DFT results

Formula, Symmetry, Theory, Result, experiment
Mg3Pt3Zn2, #71, r²SCAN, formation energy -0.7 eV per atom, -
silicon(IV) oxide, #72, HSE, calculated band gap 7.6 eV, SiO2 (phase not stated): band gap 9.0 eV (indirect)
Mg3TiO2(BO3)2, #26, r2SCAN+rVV10, density 3.36 g/cm³; energy above competing phases 9 meV/atom; cohesive energy 6.29 eV/atom, "Mg3TiO2(BO3)2 (warwickite, Pnma): density 3.35 g/cm³"
(21-30)-oriented LuPt2Cu3 surface, #191, r2SCAN+rVV10, work function 4.1 eV, -
Mg4Pt2AlSi, #187, r2SCAN+rVV10, bulk modulus 105 GPa, -
(10-11)-oriented hR24-tungsten triboride surface, #166, r2SCAN+rVV10, work function 6.1 eV, -
RbAlO2, Fd-3m, r2SCAN+rVV10, formation energy -2.8 eV per atom, -
β-silver vanadium trioxide, #8, r²SCAN, formation energy -1.9 eV per atom, -
rock-salt rubidium iodide, #225, r²SCAN, density 3.48 g/cm³; energy above competing phases -284 meV/atom; cohesive energy 2.73 eV/atom, "density 3.55 g/cm³ (NaCl type), cohesive energy 2.7 eV per atom"
Ag2GaAlS4, #82, r2SCAN+rVV10, bulk modulus 72 GPa, -
Tl4Nb4O13, #160, r²SCAN, density 7.69 g/cm³; cohesive energy 5.58 eV/atom; states at Fermi level 0.035 per eV per atom, -
(100)-oriented V8N surface, #136, r²SCAN, surface energy 2.9 J/m², -